- potassium calcium rhodium silicide K9Ca3Rh4Si4 [P4/mmm, tetragonal]: r²SCAN net moment 0.00 μB/atom
- beta-GaO(OH): optB86b-vdW net moment 0.00 μB/atom
- Rb2AgMnCl6 [Fm-3m]: r2SCAN+U+rVV10 net moment 0.40 μB/atom
- barium ruthenium antimonide BaRu2Sb2 [I4/mmm, tetragonal]: PBEsol net moment 0.00 μB/atom
- BiPoBr [P-3m1]: r2SCAN+rVV10 net moment 0.00 μB/atom
- lithium barium nickel germanide LiBaNiGe [Cmcm, orthorhombic]: r²SCAN net moment 0.00 μB/atom
- K7Li6Be6(PF6)F24 [R3, rhombohedral]: r2SCAN+rVV10 net moment 0.00 μB/atom
- lanthanum nickel rhodium boride LaNiRh2B2 [Cmmm, orthorhombic]: r²SCAN net moment 0.00 μB/atom
- Li5(O2)F3 [P-6m2]: r²SCAN net moment 0.00 μB/atom
- lanthanum rhodium silicide LaRhSi2 [Cmcm, orthorhombic]: r²SCAN net moment 0.00 μB/atom
- CsSbN2 [C2/c]: r²SCAN net moment 0.00 μB/atom
- TeO2 [P212121, orthorhombic]: r2SCAN+D4 net moment 0.00 μB/atom
- silver scandium sulfide AgScS2 [R3m, rhombohedral]: r²SCAN net moment 0.00 μB/atom
- Ca2ScTaO6 [P21/c]: r²SCAN net moment 0.00 μB/atom
- lithium osmium silicide LiOs2Si [Fm-3m, cubic]: r²SCAN net moment 0.00 μB/atom
- strontium beryllium nitride SrBe2N2 [I4/mcm, tetragonal]: r²SCAN net moment 0.00 μB/atom
- calcium phosphide CaP5 [P-1, triclinic]: r²SCAN net moment 0.00 μB/atom
- calcium mercury nitride Ca2HgN [Cmcm, orthorhombic]: r²SCAN net moment 0.00 μB/atom
- rubidium magnesium molybdenum nitride Rb4MgMoN4 [I222, orthorhombic]: r²SCAN net moment 0.00 μB/atom
- K2Ge3O7 [Cmc21]: r2SCAN+rVV10 net moment 0.00 μB/atom
- barium indium germanide BaInGe [P3m1, trigonal]: r²SCAN net moment 0.00 μB/atom
- Si2B3O4N3 [Cm]: r²SCAN net moment 0.00 μB/atom
- calcium titanium nitride Ca4TiN4 [P-1, triclinic]: r²SCAN net moment 0.00 μB/atom
- GeO2 [I41/amd, tetragonal]: r²SCAN net moment 0.00 μB/atom